PBE0-D3(BJ)//ωB97X-D3(BJ) run on N2⁺ + Ru(CO)4 + 2e⁻ fragmentation channel of gas-phase Ru(CO)4(N2) under electron impact (remark: not checked against measurements) finished: E_th (thermochemical, 0 K) = 16.10 eV
r2SCAN+rVV10 run on GaN(0001) with 75% of the surface Ga atoms terminated by OH and 25% by H2O, after adsorption of 7.6 HCl/nm², surface unit cell of 1.05 nm² (remark: a rebuilt layer, which a real surface needn't reach; the polar slab has an unscreened field; the starting surface has a lower form) finished: mean net atomic charge (Bader) before modification, surface Ga that gains 1 added Cl neighbors = 1.74 e, mean Bader charge of surface Ga bonded to 1 added Cl, after modification = 1.67 e, average backbond length to N before the modification for surface Ga bound to 1 of the added Cl (intact backbonds only) = 1.941 Å, mean Ga–N back-bond length after modification, intact back bonds of surface Ga bonded to 1 added Cl = 1.938 Å
RPBE run on B1 tantalum monocarbide, interstitial B (B(i)), at the global minimum of its migration energy profile (remark: a rival form or path lies close; not checked against measurements) finished: Ω_rel = 8.0 Å^3
detailed balance with unit sticking on optB88-vdW//rev-vdW-DF2 run on surface-bound SiH3N(CH3)2 on silicon-terminated NbSi2(10-12) (remark: the same calculation in rev-vdW-DF2 missed its lab check on binding energies; some starts fell apart, so it may be short-lived) finished: log10 of the desorption rate constant in s⁻¹ at 200 °C = 3.3, log10 of the desorption rate constant in s⁻¹ at 300 °C = 6.0, log10 of the desorption rate constant in s⁻¹ at 400 °C = 7.9
ωB97M-V/SMD//B3LYP-D4 run on the aqueous cleavage of the Si-O bond of Si(OSiH3)2F-OSiH3 (a cluster model of SiO2) by HF with HCl, 3 further explicit waters, etchant at 1 mol/L, its parts already together, associative path (remark: this method missed its lab check) finished: electronic energy ΔE of the prereaction complex referenced to the free reactants = -49.0 kJ mol⁻¹, electronic energy of TS1 (Si–F bond formation and H transfer) relative to the separated reactants = -19.9 kJ mol⁻¹, ΔE_elec of the first intermediate (adduct) vs. separated reactants = -44.9 kJ mol⁻¹, electronic energy of the second saddle point (H transfer) relative to the separated-reactant asymptote = -24.3 kJ mol⁻¹, electronic energy ΔE of intermediate 2 (adduct) referenced to the free reactants = -33.9 kJ mol⁻¹, ΔE(TS3, Si–O cleavage) relative to isolated reactants = -31.7 kJ mol⁻¹
PBE0-D3(BJ) on r2SCAN+rVV10 geometries run on organosilicate glass (SiCOH) with one methyl group to three Si (modelled as Si30C10O55H30), one CO molecule (remark: not checked against measurements; the glass is a bond-switching model; in some cells a lower site may be missing) finished: insertion energy at the most favorable site (from the gas phase, negative when bound, median across 5 cells) = -0.27 eV
CCSD(T)//ωB97X-D3(BJ) run on oxidative addition Co(CH2CHCH2)(CO)2(g) + H2O(g) → CoH(CH2CHCH2)(OH)(CO)2(g) (remark: the same calculation in ωB97M-V missed its lab check on transition metals' reaction enthalpies; a large T1 diagnostic; a species has a lower, rearranged form) finished: 298 K reaction enthalpy = 84.1 kJ mol⁻¹
optB88-vdW//rev-vdW-DF2 run on Al(CH3)2Cl + TaBr5 → Al(CH3)2BrCl + TaBr4 reaction with all species adsorbed on Al-terminated Al3Ta(110) (remark: the same calculation in rev-vdW-DF2 missed its lab check; further bonds break past the saddle) finished: transition-state energy relative to the separately adsorbed reactants = 0.79 eV